crystal  symmetry  system  method  remark  result
monoclinic technetium trioxide fluoride  P21/c, monoclinic  conduction electrons  HSE06 + SOC  -  peak relaxation-time-normalized power factor at room temperature 9.2 ×10¹⁰ W/(m K² s); peak relaxation-time-normalized power factor at 600 K 15 ×10¹⁰ W/(m K² s); peak relaxation-time-normalized power factor at 900 K 16 ×10¹⁰ W/(m K² s)
ScSiTe3  P-31m  -  r²SCAN and r²SCAN+rVV10  -  optical dielectric constant 9.35; ionic dielectric constant 3.37; optical refractive index 3.06; double refraction 0.684; below-gap reflectance 0.257; optical polarizability 26.9 Å³ per formula unit
monoclinic Mg2Sr2P3  C2/m, monoclinic  conduction electrons  HSE06 + SOC  -  Seebeck coefficient at 900 K and a carrier concentration of 1e+18 cm⁻³ -603 μV/K; Seebeck coefficient at 900 K and a carrier concentration of 1e+19 cm⁻³ -430 μV/K; Seebeck coefficient at 900 K and a carrier concentration of 1e+20 cm⁻³ -234 μV/K; Seebeck coefficient at 900 K and a carrier concentration of 1e+21 cm⁻³ -60 μV/K
Hf2NbC3  P-3m1  -  r²SCAN  -  critical temperature Tc (Coulomb pseudopotential μ* = 0.10) 5.0 K; critical temperature Tc (Coulomb pseudopotential μ* = 0.16) 1.7 K
triclinic KC6O3NH2Cl2  P-1, triclinic  conduction electrons  HSE06 + SOC  The electrons are so heavy that they may hop rather than move in bands, which the calculation assumes  Seebeck coefficient at 900 K and a carrier concentration of 1e+18 cm⁻³ -772 μV/K; Seebeck coefficient at 900 K and a carrier concentration of 1e+19 cm⁻³ -574 μV/K; Seebeck coefficient at 900 K and a carrier concentration of 1e+20 cm⁻³ -375 μV/K; Seebeck coefficient at 900 K and a carrier concentration of 1e+21 cm⁻³ -172 μV/K
monoclinic MnBiCa2O6  C2/m, monoclinic  -  r²SCAN+U  has imaginary modes  most negative phonon frequency -130 cm-1; highest phonon frequency ω_max 696 cm-1; highest zone-centre LO frequency 684 cm-1
monoclinic Al2Sr2SiO7  P21, monoclinic  conduction electrons  r²SCAN + SOC  -  Seebeck coefficient at 600 K and a carrier concentration of 1e+18 cm⁻³ -479 μV/K; Seebeck coefficient at 600 K and a carrier concentration of 1e+19 cm⁻³ -284 μV/K; Seebeck coefficient at 600 K and a carrier concentration of 1e+20 cm⁻³ -114 μV/K
monoclinic SnHgAg2Te3S  Cm, monoclinic  -  HSE06 + SOC  -  intrinsic carrier density at room temperature 5.9e+14 per cm³; intrinsic carrier density at 600 K 1.4e+17 per cm³; intrinsic carrier density at 900 K 1.4e+18 per cm³